Task: estimate the HSE06 at r²SCAN's lattice result for O on C's site next to O on C's site in C (Fd-3m) (charge +1, Cs symmetry).
Answer: average O–C bond length over 2 neighbors, defect's O with the shorter nearest-C distance, 96-site supercell, single k-point 1.401 Å and mean oxygen–carbon neighbour distance (3 neighbours), defect's O lying farther from its nearest C, 96-site cell, single-k-point sampling 1.509 Å